Computed values

crystal  symmetry  system  experiment  functional  remark  result
SnGeCSi5  Amm2  -  -  PBEsol  -  volume 17.8 Å³ per atom
(11-20) TiCu surface  P-6m2, #187  4.0-Å-thick slab  -  LDA  -  WF 3.52 eV
chalcopyrite CdSnAs2  -  -  -  HSE06  -  calculated E_LUMO − E_HOMO 0.196 eV
Ag5CuSn2  Pm, #6  Li replacing Ag (LiAg) (site 1 of 5), 1 out of 20  -  PBEsol  -  lattice constant a 5.008 Å; b-axis length 4.678 Å; c 5.942 Å; ⟨d⟩ from the doped site to its 12 NNs 2.894 Å; relative variation of the volume per atom -0.491 %
Mg4SSeTe2  Amm2, #38  -  -  PBEsol  -  calculated largest gap near E_F 1.709 eV; calculated E_LUMO − E_HOMO 1.709 eV
(10-10) HfZrC2 surface  R-3m, #166  4.8-Å-thick slab  -  PBE  -  mean nearest-neighbor separation 2.159 Å; separation of the film's two opposite outermost atomic planes 3.483 Å; smallest interatomic separation 2.139 Å
alpha-SnO  -  atomically thin sheet, 1L  -  LDA  -  cleavage energy E_cl 0.57 J m-2
GaP  I-4m2, #119  Sn replacing Ga (SnGa), doped with 6.25% tin and biaxially strained by +2.4% in the (001) plane  undoped GaP (zinc blende, F-43m): band gap = 2.26 eV (indirect)  vdW-DF  -  calculated largest gap near E_F 1.180 eV; calculated E_LUMO − E_HOMO 0.000 eV
Zr3O  P6322  neutral O interstitial, 24-atom cell, Zr-rich  -  PBEsol  -  formation energy 0.34 eV
Na2MnCoAs2  P-4m2, #115  neutral Co vacancy (VCo), 24-site supercell  -  PBEsol  doubtful  mean outward relaxation of the nearest neighbours around the defect 0.010 Å; maximum displacement of a host atom from its unrelaxed position 0.066 Å
Al3PAs2  P3m1, #156  neutral As vacancy (VAs) (site 2 of 2), 54-site supercell  -  PBE  doubtful: the moment doesn't fit the electron count, so bands are partly filled on this k-mesh  calculated largest gap near E_F 0.726 eV; calculated E_LUMO − E_HOMO 0.000 eV
(10-10) CdZn2Se3 surface  P63mc, #186  10.6-Å-thick slab  -  PBEsol  -  mean nearest-neighbor separation 2.443 Å; separation of the film's two opposite outermost atomic planes 9.163 Å; smallest interatomic separation 2.324 Å
(311) face-centered cubic Ru surface  -  4.6-Å-thick slab  -  PBE  -  mean nearest-neighbor separation 2.549 Å; separation of the film's two opposite outermost atomic planes 2.956 Å; smallest interatomic separation 2.549 Å
(001) theta-Al2O3 surface  C2/m, #12  5.5-Å-thick slab  Al2O3 (phase not stated): mean surface energy = 0.905 J/m² (face)  rigid-ion Morse (force field)  -  surface energy σ 1.91 J m-2
(110) NbAs surface  I41md, #109  6.1-Å-thick slab  -  optB88-vdW  doubtful: it includes the strain energy of another functional's geometry  surface energy σ 1.91 J m-2
NiB  Cmcm  Cu substituting for Ni, 1 in 12  -  PBE  doubtful: it includes the strain energy of another functional's geometry  substitution energy E_sub 1.32 eV
Si2AsP  -  atomically thin sheet  -  PET-OMAD-S (machine-learned potential)  -  ΔE_mix vs. isostructural 2D SiP and 2D SiAs 2.902 meV/atom
(111) α-Fe surface  -  9.0-Å-thick slab  Fe (δ, Im-3m): mean surface energy = 2.08 J/m² (polycrystal)  EAM (force field)  -  surface energy σ 2.00 J m-2
BaSr3Sn4O12  Pmm2, #25  -  -  PBEsol  -  formation energy -2.33 eV per atom
BN  P-6m2, #187  -  -  vdW-DF-cx  doubtful  directional harmonic mean hole mass ⟨1/m_h*⟩⁻¹ 0.910 m₀
InAlS3  R3c, #161  -  -  PBE  -  calculated largest gap near E_F 1.672 eV; calculated E_LUMO − E_HOMO 1.672 eV
Al2GaBNP3  Amm2, #38  O replacing N (ON), 1 out of 4  -  PBEsol  doubtful  net spin magnetic moment per cell 0.103 μ_B; largest local spin magnetic moment μ_spin 0.016 μ_B
(10-11) Fe2Ni surface  P-3m1, #164  5.9-Å-thick slab  -  PBEsol  -  surface energy σ 2.43 J m-2
Pt3NiAl6  P3m1  Cu substituting for Pt (site 2 of 3), 1 in 9  -  PBEsol  -  substitution energy E_sub 1.85 eV
(100) t-ZrO2 surface  -  7.2-Å-thick slab  -  TPSS  -  E_vac − E_VBM 5.84 eV
Pb2ZrTiO6  P4/mmm, #123  -  -  r2SCAN  -  calculated band gap E_g 2.69 eV
Ca3Ag3PAs2  P3  neutral As-on-Ag antisite, 27-atom cell, from the pure elements  -  PBEsol  -  formation energy 1.47 eV
Fe3NiSb3As5  Pm, #6  -  -  PET-OMat-S (machine-learned potential)  -  volume 17.6 Å³ per atom
BiSb3S3Te3  Cm, #8  -  -  PET-OMat-S+D3(BJ) (machine-learned potential)  -  arithmetic mean of the Voigt and Reuss shear moduli 17.51 GPa; Young's modulus (Voigt–Reuss–Hill average) 44.83 GPa; Voigt-Reuss-Hill Poisson ratio ν_VRH 0.280
AuSb2  Pa-3, #205  Pb replacing Sb (PbSb), 1 out of 16  -  r2SCAN  -  lattice constant a 6.741 Å; ⟨d⟩ from the doped site to its 4 NNs 2.901 Å; relative variation of the volume per atom 0.447 %
3R-MoSSe  R3m, #160  atomically thin sheet, 1L  -  PBE  doubtful  electron affinity (EA) 3.50 eV
monoclinic LaTaO4  P21/c  (001) surface, 7.6 Å film  -  revPBE  -  E_vac − E_VBM 5.54 eV